Computed values

Q: What does r²SCAN give for Pt on Ga's site in zinc-blende GaAs (F-43m) (charge +1) (remark: rough, as its electronic state depends on the k-points; rough, as its distortion may be an artifact of one k-point; sensitive to a small gap between the defect's levels)?
A: The stretching force constant between Pt and As (the 2 nearest As) is 7.5 eV/Å² and the stretching force constant between Pt and As (the 3rd to 4th nearest As) is 6.7 eV/Å².

Task: estimate the RPBE on r²SCAN+rVV10 geometries result for one Re atom on free-standing monolayer 1T-PtS2 with two S vacancies, one in each face and as close as they can be (remark: the same calculation in r2SCAN+rVV10 missed its lab check; may not be converged; the empty opening is metastable).
Answer: energy relative to the free atom (at the transition state for passing through) -3.27 eV